DFT results

AM05 gives VNb (space group Fd-3m, cubic) (at the lattice parameters of TaNb) (remark: without LO-TO splitting) a top optical phonon of 182 cm⁻¹.